crystal  space group  method  enthalpy of formation [eV per atom]  lab value
Be2Ge2SbP3  #5  r2SCAN meta-GGA  -0.20  -
Al2CaKF9  #20  r2SCAN meta-GGA  -3.86  -
Nb2LaRb2O7Cl  #123  PBE0  -2.82  -
Ni9Ta2Mg  #123  r2SCAN meta-GGA  -0.27  -
GaTi4C3 MAX phase  -  r2SCAN meta-GGA  -0.94  -
Sc2CuSe4  #227  r2SCAN meta-GGA  -1.41  -
SnGa2MgN4  #121  r2SCAN+rVV10  -0.59  -
Sc2Se3O9  #176  r2SCAN meta-GGA  -1.94  Sc2Se3O9 (amorphous): formation enthalpy = -660.91 kcal/mol (298 K, solution calorimetry)
monoclinic TaInO4  -  r2SCAN meta-GGA  -2.63  -
cubic V3Si  -  r2SCAN meta-GGA  -0.51  formation enthalpy = -154.9 kJ/mol (cubic)
wurtzite-derived Zn2PN3  -  r2SCAN+rVV10  -0.60  -
Y4Ba3O9  #155  r2SCAN meta-GGA  -3.46  -